Crystal & Space group & System & Method & Result \\
\hline
orthorhombic MoSi$_{2}$C$_{3}$(010) surface & Imm2, No. 44 & film thickness 4.8 Å & r2SCAN & workfunction 5.39 eV \\
monoclinic BiSb$_{3}$SeTe$_{5}$ & Cm, No. 8 & - & PBE+D3(BJ) & lattice constant a 19.98 Å; b-axis lattice constant 4.256 Å; c-axis length 7.371 Å; ρ$_{calc}$ 6.894 g cm⁻³; mean NN distance 3.011 Å; lattice angle β of the conventional cell 97.13 deg \\
tetragonal Co$_{3}$NiSi$_{8}$ & I4/mmm, No. 139 & - & PBE & density of states within about 0.4 eV of the Fermi energy 0.274 states/eV per atom \\
trigonal Cd$_{3}$ZnS$_{2}$Se$_{2}$ & P3m1, No. 156 & neutral cadmium-on-selenium antisite defect (next to 1 Cd and 3 Zn), 32-atom host supercell & PBE & average outward breathing displacement of the defect's nearest neighbours 0.165 Å; maximum displacement of a host atom from its unrelaxed position 0.234 Å \\